DFT results

* Sc4AsSe3 (P-3m1, No. 164), (10-11) surface: GGA-PBEsol surface energy 1.02 J/m2
* tantalum molybdenum boride Ta5Mo4B2 (Cmmm, No. 65), (101) surface: r²SCAN surface energy 3.02 J/m2
* copper indium selenide CuIn3Se5 (P1, No. 1), (01-1) surface: r2SCAN+rVV10 surface energy 0.58 J/m2
* dysprosium nickel antimonide DyNiSb2 (P4/nmm, No. 129), (001) surface, another cut, no spin: r²SCAN surface energy 0.84 J/m2
* In4Bi3 (Cmcm), (100) surface: r2SCAN+rVV10 surface energy 0.51 J/m2
* barium palladium arsenide Ba4PdAs2 (Cc, No. 9), (22-1) surface: r2SCAN+rVV10 surface energy 0.65 J/m2
* gadolinium gold oxide GdAuO3 (Pbcm, No. 57), (010) surface: r²SCAN surface energy 0.99 J/m2
* Al9Sb7Te3 (Cm, No. 8), (319) surface: r2SCAN+rVV10 surface energy 0.65 J/m2
* cesium tin oxide Cs2Sn2O3 (R-3m, No. 166), (0001) surface: r²SCAN (remark: may be polar) surface energy 0.39 J/m2
* cadmium chromium telluride CdCr2Te4 (Fd-3m, No. 227), (211) surface: r²SCAN (remark: may be polar) surface energy 0.57 J/m2
* Ti(NH3)2(CH4)F4·H2O (P1, No. 1), (001) surface: r2SCAN+rVV10 surface energy 0.14 J/m2
* BiPbTe2I (P2_1/m, No. 11), (001) surface: r2SCAN+rVV10 surface energy 0.14 J/m2
* copper germanide Cu4Ge (I4/m, No. 87), (110) surface: r²SCAN surface energy 1.31 J/m2
* niobium beryllium carbide NbBe2C2 (P-3m1, No. 164), (01-13) surface: r²SCAN surface energy 1.90 J/m2
* PtNiS2Cl2 (P2/m, No. 10), (001) surface: r2SCAN+rVV10 surface energy 0.13 J/m2
* Sr2Mn2BiSbH2 (P4mm), (102) surface: r²SCAN surface energy 0.54 J/m2
* CdIn6As4Se4 (F-43m), (210) surface: r2SCAN+rVV10 surface energy 0.69 J/m2
* scandium zirconium carbide ScZr3C4 (Pm-3m, No. 221), (100) surface: r²SCAN surface energy 1.70 J/m2
* osmium boride Os2B (P6_3/mmc, No. 194), (20-21) surface: r²SCAN surface energy 3.30 J/m2
* scheelite-type SrMoO4 (I41/a), (112) surface: r²SCAN surface energy 0.60 J/m2
* nickel silicide Ni3Si2 (Pmmn, No. 59), (100) surface, no spin: r²SCAN surface energy 1.80 J/m2
* stannite GaZn2CuSe4 (I-42m, No. 121), (101) surface: r²SCAN surface energy 0.52 J/m2
* Cs7Ag4 (P3), (2-1-14) surface: r²SCAN (remark: perhaps lowered by a distortion) surface energy 0.13 J/m2
* IrRhNdLaO6 (R3, No. 146), (01-15) surface: r²SCAN (remark: may be polar) surface energy 1.52 J/m2
* LaNi2B2C (I4/mmm), (112) surface, no spin: r²SCAN surface energy 1.31 J/m2
* OsPt7BeSi3 (R3m), (11-20) surface: r²SCAN surface energy 1.97 J/m2
* ordered Ge0.75Si0.25O2 (C2/m, No. 12), (100) surface: r²SCAN surface energy 1.21 J/m2
* TiMgSb2O8 (Cmm2, No. 35), (100) surface: r²SCAN surface energy 0.81 J/m2
* ordered Mg0.2Zn0.8S (P3m1, No. 156), (11-20) surface: r²SCAN surface energy 0.51 J/m2
* TaMoN2 (P-6m2), (10-10) surface: r²SCAN surface energy 1.66 J/m2
* bismuth tin telluride Bi2Sn3Te6 (C2/m, No. 12), (20-1) surface: r2SCAN+rVV10 surface energy 0.35 J/m2
* magnesium platinum oxide MgPt3O6 (Cmmm, No. 65), (021) surface: r²SCAN surface energy 1.36 J/m2